Compound, Space group, System, Theory, Remark, Result
PdSe2, Pa-3, "Co substituting for Pd, 25% Co", rev-vdW-DF2, -, density of states within about 0.4 eV of the Fermi level 0.622 states/eV per atom
Hf₆CrSnPb, P6̄, -, LDA, -, density of states within about 0.4 eV of the Fermi level 0.891 states/eV per atom
ScPt2Ag, I4/mmm, "neutral Sc vacancy, 32-atom cell", GGA-PBEsol, -, density of states within about 0.4 eV of the Fermi level 0.381 states/eV per atom
NbWS₃Se, P3m1, -, LDA, -, density of states within about 0.4 eV of the Fermi level 0.389 states/eV per atom
Ru₂NiAgAl₆, C2, "point defect Hg_Al (site 4 of 6), 1 of 18 replaced", vdW-DF, -, density of states within about 0.4 eV of the Fermi level 0.255 states/eV per atom
NbTi₃O₈, Cm, "point defect F_O (site 3 of 8), 1 of 24 replaced", GFN1-xTB (tight binding), -, density of states within about 0.4 eV of the Fermi level 0.472 states/eV per atom
AgCu4F8, C2/m, "neutral Ag-on-Cu antisite (site 1 of 2), 26-atom cell", BEEF-vdW, "doubtful: the average over energy may be far from the value at the Fermi level itself, and can even change the other way", density of states within about 0.4 eV of the Fermi level 0.386 states/eV per atom; spin polarisation near the Fermi level -83.87 %
Ag₇Cu₂, P3̄m1, -, optB86b-vdW, -, density of states within about 0.4 eV of the Fermi level 0.274 states/eV per atom
Ni2CuAl5, R3m, "neutral Ni vacancy (12-fold site), 32-atom cell", GGA-PBEsol, -, density of states within about 0.4 eV of the Fermi level 0.417 states/eV per atom
Mg₂IrSi₂, P4/mbm, "point defect v_Si (q = 0), 40 atoms/cell", GGA-PBEsol, -, density of states within about 0.4 eV of the Fermi level 0.248 states/eV per atom
L12 FePt₃, Pm3̄m, "point defect Sc_Fe, 1 of 8 replaced", r²SCAN, not the ground state, density of states within about 0.4 eV of the Fermi level 0.719 states/eV per atom; spin polarisation near the Fermi level -23.60 %; net spin moment of the cell 34.45 μB; largest spin moment on one atom 3.625 μB
Co₅Ni, Pm, -, r²SCAN, -, density of states within about 0.4 eV of the Fermi level 0.803 states/eV per atom; spin polarisation near the Fermi level -69.03 %; largest spin moment on one atom 1.875 μB